crystal; case; theory; remark; result
uncovered (111) face of CoSi2 with a terminal silicon–cobalt–silicon trilayer; "surface Si atom (bonded to 3 Co and 2 Si, and to I of the adsorbate; 0.1 Å below the adsorbate-free surface's top heavy atom; one of 2 alike) beside intact adsorbed SiI4, coverage 0.91 per nm²"; r2SCAN ΔSCF on r2SCAN+rVV10 geometries; "its lab check passed, but had no case like this; at best metastable, as a reacted form is lower"; "Si 2p3/2 core-level binding energy relative to E_F (calibrated against one experimental peak) 99.05 eV; Si 2p3/2 binding energy shift relative to the substrate peak -0.34 eV; initial-state component of the Si 2p3/2 binding energy shift with respect to the substrate line -0.10 eV; final-state (screening) contribution to the Si 2p3/2 binding energy shift from the substrate line -0.24 eV"
chlorine-passivated Si0.5Ge0.5(100)-2×1 surface (one Cl on each dimer atom); "surface Si atom (bonded to 2 Si and Ge, and to Cl of the adsorbate; 3.4 Å below the adsorbate-free surface's top heavy atom) beside reacted Cl2 (split into 2 × Cl (on Si)), coverage 0.82 per nm²"; PBEsol ΔSCF on r2SCAN+rVV10 geometries; "one random arrangement of the alloy; other products may be lower"; "E_B(Si 2p3/2) (adsorbate-free surface E_vac = 0, calibrated to one experimental line) 106.10 eV; Si 2p3/2 binding energy shift relative to the substrate peak 0.73 eV"
bare C54-TiSi2(001); Si atom (bonded to 2 Si and 2 Ti of the surface) of reacted SiI4 (split into Si (on Si and Ti) and 4 × I (on Ti)), coverage 0.64 per nm²; RPBE ΔSCF on r2SCAN+rVV10 geometries; "its lab check passed, but had no case like this; the thin slab distorts; the surface is metastable, as it has a lower form; other products may be lower"; "Si 2p3/2 core-level binding energy relative to E_F (calibrated against one experimental peak) 98.34 eV; Si 2p3/2 binding energy shift relative to the substrate peak -0.74 eV"
hydroxylated monoclinic ZrO2(001) surface (7.5 bridging OH/nm²); "Si atom (in C3H9Si; bonded to 3 C, and to O of the surface) of reacted SiMe3Cl (split into C3H9Si (on O) and Cl (on Zr)), coverage 0.93 per nm²"; PBEsol ΔSCF on r2SCAN+rVV10 geometries; "its lab check passed, but had no case like this; other products may be lower"; E_B(Si 2p3/2) (adsorbate-free surface E_vac = 0, calibrated to one experimental line) 105.69 eV
Si(100)-(2×1), with one NH2 and one H on each dimer, and every NH2 on the same side of the row; "surface Si atom (bonded to N and 2 Si, and to C of the adsorbate; 1.5 Å below the adsorbate-free surface's top heavy atom) beside reacted C2H4 (inserted into a surface Si-Si bond), coverage 0.85 per nm²"; HSE06 ΔSCF on r2SCAN+rVV10 geometries; other products may be lower; "E_B(Si 2p3/2) (adsorbate-free surface E_vac = 0, calibrated to one experimental line) 104.17 eV; Si 2p3/2 binding energy shift relative to the substrate peak 0.82 eV"
β-Si3N4(10-10) with 4.5 NH2 and 4.5 NH per nm²; "surface Si atom (bonded to 3 N, and to O of the adsorbate; 1.8 Å below the adsorbate-free surface's top heavy atom) beside the adsorbed product of the step NH2* + HCOOH → O2CH* + NH3, coverage 0.76 per nm²"; HSE06 ΔSCF on r2SCAN+rVV10 geometries; "its lab check passed, but had no case like this; the product may have lower forms"; "E_B(Si 2p3/2) (adsorbate-free surface E_vac = 0, calibrated to one experimental line) 106.31 eV; Si 2p3/2 binding energy shift relative to the substrate peak 0.72 eV"
hydroxylated monoclinic HfO2(-111), with 2.3 terminal OH and 2.3 bridging OH per nm²; Si atom (bonded to C and 3 Cl, and to O of the surface) of intact adsorbed SiMeCl3, coverage 0.76 per nm²; r2SCAN ΔSCF on r2SCAN+rVV10 geometries; "its lab check passed, but had no case like this; at best metastable, as a reacted form is lower"; E_B(Si 2p3/2) (adsorbate-free surface E_vac = 0, calibrated to one experimental line) 108.15 eV
α-cristobalite SiO2(101) with 4.9 Q³ silanols/nm²; "Si atom (in H2IO3Si; bonded to H, O and I, and to O of the surface) of the adsorbed product of the step O-SiH2I* + O3 → O-SiHI(OOOH)* (earlier: SiH2I2 binds at O-H and loses I as HI), coverage 0.61 per nm²"; r2SCAN ΔSCF on r2SCAN+rVV10 geometries; "its lab check passed, but had no case like this; the product may have lower forms"; "E_B(Si 2p3/2) (adsorbate-free surface E_vac = 0, calibrated to one experimental line) 108.40 eV; Si 2p3/2 binding energy shift relative to the substrate peak -0.24 eV; initial-state component of the Si 2p3/2 binding energy shift with respect to the substrate line 0.17 eV; final-state (screening) contribution to the Si 2p3/2 binding energy shift from the substrate line -0.41 eV"
clean (010)-oriented NiSi surface (Pnma convention, b shorter than a and c); "surface Si atom (bonded to 4 Ni and Si, and to S of the adsorbate; 0.1 Å above the adsorbate-free surface's top heavy atom; one of 2 alike) beside intact adsorbed SF4, coverage 0.89 per nm²"; RPBE ΔSCF on r2SCAN+rVV10 geometries; "its lab check passed, but had no case like this; the thin slab distorts; the surface is metastable, as it has a lower form; at best metastable, as a reacted form is lower"; "Si 2p3/2 core-level binding energy relative to E_F (calibrated against one experimental peak) 99.30 eV; Si 2p3/2 binding energy shift relative to the substrate peak -0.38 eV"
Ru(0001), with a full layer of H in fcc hollows; "Si atom (in a molecule with no bond to the surface; bonded to N and 3 C) of intact adsorbed SiMe3(NMe2), coverage 0.99 per nm²"; PBEsol ΔSCF on r2SCAN+rVV10 geometries; "its lab check passed, but had no case like this; the hole is probably overscreened in this small cell"; Si 2p3/2 core-level binding energy relative to E_F (calibrated against one experimental peak) 100.16 eV
clean (10-10)-oriented GaN surface; "Si atom (in Cl2HSi; bonded to H and 2 Cl, and to N of the surface) of reacted SiHCl3 (split into Cl2HSi (on Ga and N) and Cl (on Ga)), coverage 1.01 per nm²"; HSE06 ΔSCF on r2SCAN+rVV10 geometries; "its lab check passed, but had no case like this; other products may be lower"; E_B(Si 2p3/2) (adsorbate-free surface E_vac = 0, calibrated to one experimental line) 107.56 eV
adsorbate-free Mo(110); "Si atom (in C2H6FSi; bonded to F and 2 C, and to 2 Mo of the surface) of reacted SiMe3F (split into C2H6FSi (on Mo) and CH3 (on Mo)), coverage 0.89 per nm²"; RPBE ΔSCF on r2SCAN+rVV10 geometries; "its lab check passed, but had no case like this; other products may be lower"; Si 2p3/2 core-level binding energy relative to E_F (calibrated against one experimental peak) 100.58 eV